Simulation summary

[LDA] PtPdSi₂ [No. 26], neutral Vac_{Pt} center, -2% biaxial strain in the (001) plane of the ordered structure, 32-atom supercell, referenced to the pure elements (remark: doubtful: it includes the strain energy of another functional's geometry): defect formation energy = 2.18 eV
[PBEsol] TaW₅Mo₂ [No. 6], neutral Vac_{W} center (next to 1 Mo, 1 Ta and 6 W), 32-atom simulation cell, with respect to the elemental phases: defect formation energy = 3.99 eV
[rSCAN] cubic Laves phase NaPt₂, neutral Vac_{Na} center, 24-site supercell, μ_Pt at the Pt-rich limit (remark: doubtful: it includes the strain energy of another functional's geometry): defect formation energy = 1.29 eV
[PBE] Nb₅Sb₄ [No. 87], neutral Hᵢ center, 27-atom simulation cell, with respect to the elemental phases: defect formation energy = -0.37 eV
[PBE+D3(BJ)] GaAlAsSb [No. 156], neutral As_{Sb} center, 36-atom simulation cell, with respect to the elemental phases (remark: doubtful: it includes the strain energy of another functional's geometry): defect formation energy = -0.54 eV
[PW91] magnesium metagermanate ilmenite, neutral Vac_{O} center, 40-atom simulation cell, with respect to the elemental phases (remark: doubtful: it includes the strain energy of another functional's geometry): defect formation energy = 4.69 eV
[LDA] CaZnPI [No. 160], neutral Vac_{P} center, 28-atom simulation cell, with respect to the elemental phases (remark: doubtful: it includes the strain energy of another functional's geometry): defect formation energy = 3.77 eV
[PBEsol] LiFeP [No. 129], neutral Vac_{P} center, 24-atom simulation cell, with respect to the elemental phases: defect formation energy = 4.09 eV
[PBEsol] GeSi₃O₈ [No. 12], neutral Vac_{Si} center (site 2 of 2), 36-atom simulation cell, with respect to the elemental phases: defect formation energy = 14.51 eV
[MACE-MPA-0 (machine-learned potential)] RuCuAl₄ [No. 123], neutral Cᵢ center, 24-atom simulation cell, with respect to the elemental phases: defect formation energy = 1.43 eV
[LDA] MoW₃S₈ [No. 44], neutral Vac_{S} center (site 3 of 4), 24-atom simulation cell, with respect to the elemental phases (remark: doubtful: it includes the strain energy of another functional's geometry): defect formation energy = 3.88 eV
[PBEsol] Re₂C [No. 194], neutral Vac_{Re} center, 24-site supercell, μ_C at the C-rich limit: defect formation energy = 4.75 eV
[PBEsol] ZrTiSi₄ [No. 22], neutral Vac_{Si} center (next to 9 Si, 2 Ti and 3 Zr), 36-atom simulation cell, with respect to the elemental phases: defect formation energy = 2.69 eV
[SCAN] gallium(III) phosphide (GaP) [No. 166], neutral Ga_{P} center, 28-atom supercell at +0.75% equibiaxial strain parallel to (0001), Ga-rich growth conditions (remark: doubtful: it includes the strain energy of another functional's geometry): defect formation energy = 1.40 eV
[PET-OMat-S (machine-learned potential)] Al₆P₂AsSb₃ [No. 25], neutral Vac_{Al} center (site 6 of 6), 48-atom simulation cell, with respect to the elemental phases: defect formation energy = 2.84 eV
[MACE-MPA-0 (machine-learned potential)] α-MoSi2 [I4/mmm], neutral Si vacancy, 27-atom cell, Mo-rich: defect formation energy = 1.42 eV
[PBEsol] ScInN₂ [No. 166], neutral Vac_{N} center, 28-atom simulation cell, with respect to the elemental phases: defect formation energy = 2.87 eV
[r2SCAN] PbCdTe₂ [No. 166], neutral Te_{Cd} center, 28-atom simulation cell, with respect to the elemental phases: defect formation energy = 2.02 eV
[PBEsol] MgAl₃ [No. 65], neutral Vac_{Al} center (next to 8 Al and 4 Mg), 32-site supercell, μ_Mg at the Mg-rich limit: defect formation energy = 1.04 eV
[MACE-MPA-0 (machine-learned potential)] θ-tantalum mononitride [No. 187], neutral Oᵢ center, 36-site supercell, μ_N at the N-rich limit: defect formation energy = 0.53 eV
[LDA] GeSn₃Si₂N₈ [No. 5], neutral Si_{Sn} center (site 2 of 2), 28-atom simulation cell, with respect to the elemental phases (remark: doubtful: it includes the strain energy of another functional's geometry): defect formation energy = -3.14 eV
[PBEsol] marcasite-type ruthenium diphosphide [No. 58], neutral Pᵢ center, 24-site supercell, μ_Ru at the Ru-rich limit (remark: doubtful: it includes the strain energy of another functional's geometry): defect formation energy = 5.42 eV
[PBEsol] CdZnO2 [P3m1], neutral Zn-on-Cd antisite, 36-atom cell, from the pure elements: defect formation energy = -1.06 eV
[PET-OMat-S (machine-learned potential)] thallium bismuth sulfide (TlBiS₂) [No. 166], neutral Vac_{Bi} center, (0001) biaxial strain ε = +1.5%, 28-atom cell, relative to the pure elements: defect formation energy = 3.26 eV